First-principles data

RPBE-D3//r²SCAN+rVV10 run on CF2 adsorbed on an amorphous HfO2 surface carrying 6.7 F per nm², coverage 0.84 per nm², reacted: split into CF (on Hf and O) and F (on Hf), 1 C-F bond opened (remark: not checked against measurements; one small patch, and a learned potential made the glass; the surface is metastable, as it has a lower form; other products may be lower) finished: reactive adsorption energy from the gas (negative if exothermic) = -1.27 eV
vdW-DF2 run on HfCp2Me2 adsorbed on bare W(110), coverage 0.88 per nm², reacted: split into HfC10H10 (on W) and 2 × CH3 (on W), 4 Hf-C bonds opened (remark: the same calculation in r2SCAN+rVV10 missed its lab check; other products may be lower) finished: reactive adsorption energy from the gas (negative if exothermic) = -1.16 eV
rev-vdW-DF2//r²SCAN+rVV10 run on MeCHO adsorbed on amorphous SiO2 with 4.1 F per nm², coverage 0.69 per nm², reacted: its O on 1 Si, 1 of its C on 1 O, inserted into a surface bond, and in the surface 1 Si-O bond opened (remark: not checked against measurements; one small patch, and a learned potential made the glass; the surface is metastable, as it has a lower form; other products may be lower) finished: reactive adsorption energy from the gas (negative if exothermic) = -0.99 eV
r²SCAN+rVV10 run on trisilylamine adsorbed on bare anatase TiO2(101), coverage 0.86 per nm², reacted: split into Si3NH8 (on O) and H (on O), 1 Si-H bond opened (remark: not checked against measurements; electrons probably enter the slab's conduction band, so it's sensitive to the cell and method; other products may be lower) finished: reactive adsorption energy from the gas (negative if exothermic) = -1.42 eV
rev-vdW-DF2 run on SF6 on a (2×2)-O overlayer at hcp hollows on Ru(0001), θ_O = 1/4 ML, coverage 0.99 per nm², reacted: split into SF3 (unbound) and 3 × F (on Ru), 3 S-F bonds opened (remark: not checked against measurements; other products may be lower) finished: reactive adsorption energy from the gas (negative if exothermic) = -2.20 eV
RPBE-D3//r²SCAN+rVV10 run on H2S adsorbed on bare GaN(10-10), coverage 1.01 per nm², reacted: split into SH (on Ga) and H (on N), 1 S-H bond opened (remark: not checked against measurements) finished: reactive adsorption energy from the gas (negative if exothermic) = -2.57 eV
HSE06-D3//r²SCAN+rVV10 run on SF6 on the 2×1 reconstructed Si(100) surface terminated by one F per dimer atom, coverage 0.85 per nm², reacted: split into SF4 (unbound) and 2 × F (on Si), 2 S-F bonds opened (remark: not checked against measurements; other products may be lower) finished: reactive adsorption energy from the gas (negative if exothermic) = -3.81 eV
rev-vdW-DF2//r²SCAN+rVV10 run on H2O2/hydroxylated bixbyite Y2O3(111), bridging OH density 3.1 nm⁻², coverage 0.52 per nm², reacted: split into O2H (on Y) and H (on O), 1 O-H bond opened (remark: not checked against measurements; other products may be lower) finished: reactive adsorption energy from the gas (negative if exothermic) = -2.02 eV
rev-vdW-DF2 run on CF2 on Ta-ended bare θ-TaN(0001), coverage 1.12 per nm², reacted: split into CF (on Ta) and F (on Ta), 1 C-F bond opened (remark: the same calculation in r2SCAN+rVV10 missed its lab check; the surface is metastable, as it has a lower form; other products may be lower) finished: reactive adsorption energy from the gas (negative if exothermic) = -6.07 eV
rev-vdW-DF2 run on adsorbed XeF2 on clean RuAl(110), coverage 1.00 per nm², reacted: split into Xe (on Ru), F (on Al) and F (on Al and Ru), 2 Xe-F bonds opened (remark: the same calculation in r2SCAN+rVV10 missed its lab check) finished: reactive adsorption energy from the gas (negative if exothermic) = -5.89 eV
vdW-DF2 run on CF on TiN(111) with surface NH groups at full coverage in the next nitrogen lattice positions, coverage 1.08 per nm², reacted: split into CHN (with NH from the surface, unbound) and F (on Ti), 1 C-F bond opened (remark: not checked against measurements; an idealized termination; other products may be lower) finished: reactive adsorption energy from the gas (negative if exothermic) = -4.39 eV
r²SCAN+rVV10 run on tBuOH adsorbed on Si0.5Ge0.5(100)-(2×1), with one H on each dimer atom, coverage 0.82 per nm², reacted: split into C4H9O (on Si) and H (on Ge), 1 O-H bond opened (remark: not checked against measurements; one random arrangement of the alloy; other products may be lower) finished: reactive adsorption energy from the gas (negative if exothermic) = -0.93 eV
r²SCAN+rVV10 run on HfCl4 on the 2×1 Ge(100) surface, each dimer half OH- and half H-terminated, with the OH ends all on one side of the row, coverage 0.78 per nm², reacted: split into HfOHCl3 (with OH from the surface, on O) and Cl (on Ge), 1 Hf-Cl bond opened (remark: not checked against measurements; other products may be lower) finished: reactive adsorption energy from the gas (negative if exothermic) = -1.74 eV
r²SCAN+rVV10 run on TiCl4/r-SnO2(110) (clean), coverage 0.78 per nm², reacted: split into TiCl3 (on O and Sn) and Cl (on Sn), 1 Ti-Cl bond opened (remark: not checked against measurements; depends on the slab's thickness; other products may be lower) finished: reactive adsorption energy from the gas (negative if exothermic) = -3.74 eV
rev-vdW-DF2//r²SCAN+rVV10 run on NH-adsorbed hydroxylated α-Al2O3 (0001) surface, 15.3 bridging OH groups/nm², coverage 0.73 per nm², reacted: NH2 (with H from the surface, on O) (remark: not checked against measurements; other products may be lower) finished: reactive adsorption energy from the gas (negative if exothermic) = -2.34 eV
r²SCAN+rVV10 run on diethylzinc (DEZ) adsorbed on a bare Cu(111) slab, coverage 0.67 per nm², reacted: split into ZnC2H5 (on Cu) and C2H5 (on Cu), 1 Zn-C bond opened (remark: this method missed its lab check; other products may be lower) finished: reactive adsorption energy from the gas (negative if exothermic) = -1.57 eV